We ran r2SCAN+U on W3O8 (space group Cmmm) and found that its position of the reflectivity dip is 590 nm and its minimum reflectance of the dip is 8 %.

When Cs2TlPaF8 (space group I-4m2) is calculated with HSE06, the theoretical direct band gap is 5.42 eV, the bandgap calculated with spin–orbit coupling (SOC) is 5.18 eV and the theoretical minimum direct band gap with spin-orbit coupling is 5.22 eV.

When Mn3Fe2Sn(PO4)6 (space group P1) is calculated with r2SCAN+U, the spacing between the uppermost valence band and the next one of like spin is 0.07 eV and the energy spacing ΔE between the α- and β-spin valence-band tops is 0.01 eV.

We ran r2SCAN+rVV10 on the 121Sb Mössbauer resonance in Fr4ZnSb2 (space group R-3m) and found that its isomeric shift of Sb referred to InSb is 0.53 mm/s, its quadrupolar coupling constant at the Sb nucleus is -4.40 mm/s, its antimony electric field gradient (Vzz) is 10.0 ×10²¹ V/m² and its EFG asymmetry (Sb) is 0.00.

When Ba2Zn3SnGe4 (space group P-4m2) is calculated with r²SCAN, the CIE L* is 79, the a* (CIELAB colour) is 1, the b* coordinate in CIELAB colour space is -2 and the chroma C* is 2.

We ran r²SCAN on Ni5Pt (space group Amm2) and found that its average QTAIM atomic volume of Ni is 10.7 Å³ and its average QTAIM atomic volume of Pt is 16.0 Å³.

When Ba2LuCu3O6 (space group P4/mmm) is calculated with r2SCAN+U, the Cu–O nearest-neighbor distance is 1.81 Å, the Lu–O nearest-neighbor distance is 2.37 Å and the Ba–O nearest-neighbor distance is 2.76 Å.

When C7H10N2 (space group P21/c) is calculated with r2SCAN+rVV10, the average net Bader charge per C atom is 0.08 e, the average net Bader charge per H atom is 0.19 e and the average net Bader charge per N atom is -1.23 e.

When LaNi2Ga (space group R-3m) is calculated with r²SCAN, the volume is 18.2 Å³ per atom.

We ran r²SCAN on Sr2ScNbO6 (space group C2/m) and found that its volumetric mass density is 5.18 g/cc.

We ran r²SCAN on NaV2O6H (space group C2/c) and found that its average electron effective mass is 3.70 m_e.

When ZrV2Se4 (space group Cm) is calculated with r²SCAN, the spacing between the uppermost valence band and the next one of like spin is 0.05 eV.